{"compound": "PbHf₂O₅", "space_group": "Amm2, no. 38", "method": "r2SCAN meta-GGA", "formation energy from the elements [eV per atom]": -3.09}
{"compound": "YbGa₄", "space_group": "I4/mmm, no. 139", "method": "r2SCAN meta-GGA", "formation energy from the elements [eV per atom]": -0.42}
{"compound": "Li₂VO₂", "space_group": "P3̄m1, no. 164", "method": "r2SCAN meta-GGA", "formation energy from the elements [eV per atom]": -2.07}
{"compound": "LaFe₃O₆", "space_group": "C2/m, no. 12", "method": "r2SCAN+U", "formation energy from the elements [eV per atom]": -2.15}
{"compound": "Ba₃La₂Ge₃", "space_group": "P6₃/mcm, no. 193", "method": "DFT (PBE)", "formation energy from the elements [eV per atom]": -0.53}
{"compound": "Sr₂AuAs", "space_group": "Fm3̄m, no. 225", "method": "r2SCAN+rVV10", "formation energy from the elements [eV per atom]": -1.10}
{"compound": "Nb₂MoGe", "space_group": "Ama2, no. 40", "method": "r2SCAN meta-GGA", "formation energy from the elements [eV per atom]": -0.34}
{"compound": "Ti₃CdN", "space_group": "Pm3̄m, no. 221", "method": "r2SCAN meta-GGA", "formation energy from the elements [eV per atom]": -0.90}
{"compound": "KNaBe₂F₆", "space_group": "P1, no. 1", "method": "r2SCAN+rVV10", "formation energy from the elements [eV per atom]": -3.36}
{"compound": "PtInAl", "space_group": "P4/mmm, no. 123", "method": "r2SCAN meta-GGA", "formation energy from the elements [eV per atom]": -0.77}
{"compound": "Na2PbO3", "space_group": "C2/m", "method": "r2SCAN meta-GGA", "formation energy from the elements [eV per atom]": -1.49, "observed": "Na2PbO3 (phase not stated): formation enthalpy -205 kcal/mol (298 K)"}
{"compound": "Li3Sr2Al", "space_group": "P63/mmc", "method": "DFT (PBE)", "formation energy from the elements [eV per atom]": -0.07}
{"compound": "ScZnGa", "space_group": "P6₃mc, no. 186", "method": "r2SCAN+rVV10", "formation energy from the elements [eV per atom]": -0.62}
{"compound": "Eu₃Rh₈B₆", "space_group": "Fmmm, no. 69", "method": "r2SCAN meta-GGA", "formation energy from the elements [eV per atom]": -0.70}
{"compound": "Sm3(BO3)S3", "space_group": "P-1", "method": "r2SCAN+rVV10", "formation energy from the elements [eV per atom]": -2.91}
{"compound": "TlFeF₄", "space_group": "P4/mmm, no. 123", "method": "r2SCAN meta-GGA", "formation energy from the elements [eV per atom]": -2.41}
{"compound": "Li₂CaZrSe₄", "space_group": "C2, no. 5", "method": "r2SCAN meta-GGA", "formation energy from the elements [eV per atom]": -1.70}
{"compound": "Li₂CrO₃", "space_group": "I4/mmm, no. 139", "method": "r2SCAN+U", "formation energy from the elements [eV per atom]": -2.04}
{"compound": "cesium metatitanate", "space_group": "Cmcm, no. 63", "method": "r2SCAN meta-GGA", "formation energy from the elements [eV per atom]": -2.60}
{"compound": "TlAsS₃", "space_group": "P2₁/c, no. 14", "method": "r2SCAN meta-GGA", "formation energy from the elements [eV per atom]": -0.18}
{"compound": "SrRe2O8", "space_group": "P4/nbm", "method": "r2SCAN meta-GGA", "formation energy from the elements [eV per atom]": -2.19}
{"compound": "Y₄Pd₂CuAu", "space_group": "I4/mmm, no. 139", "method": "r2SCAN meta-GGA", "formation energy from the elements [eV per atom]": -0.72}
{"compound": "Ti₅MoCuGe", "space_group": "Pmm2, no. 25", "method": "r2SCAN meta-GGA", "formation energy from the elements [eV per atom]": -0.24}
{"compound": "KZrSe2", "space_group": "P63/mmc", "method": "r2SCAN meta-GGA", "formation energy from the elements [eV per atom]": -1.57}
{"compound": "Y₃Os₂Ge₃", "space_group": "Cmcm, no. 63", "method": "r2SCAN meta-GGA", "formation energy from the elements [eV per atom]": -0.72}
{"compound": "HgBr2", "space_group": "I-42d", "method": "r2SCAN+rVV10", "formation energy from the elements [eV per atom]": -0.49, "observed": "HgBr2 (Cmc21): formation enthalpy -40.7 kcal/mol (298 K)"}
{"compound": "LiTl₃F₄", "space_group": "Cmm2, no. 35", "method": "r2SCAN+rVV10", "formation energy from the elements [eV per atom]": -2.13}
{"compound": "KInS₂", "space_group": "R3̄m, no. 166", "method": "r2SCAN meta-GGA", "formation energy from the elements [eV per atom]": -1.13}
{"compound": "stibnite antimony sulfide", "space_group": "Pnma, no. 62", "system": "no spin", "method": "r2SCAN+rVV10", "formation energy from the elements [eV per atom]": -0.32, "observed": "Sb2S3 (Pnma): formation enthalpy -36 kcal/mol (298 K)"}
{"compound": "SrBi2", "space_group": "Cmcm", "method": "r2SCAN meta-GGA", "formation energy from the elements [eV per atom]": -0.70}
{"compound": "Y₂Al₂I", "space_group": "P6₃/mmc, no. 194", "method": "r2SCAN+rVV10", "formation energy from the elements [eV per atom]": -0.77}
{"compound": "NbSe₂I₂", "space_group": "C2/m, no. 12", "method": "r2SCAN+rVV10", "formation energy from the elements [eV per atom]": -0.56}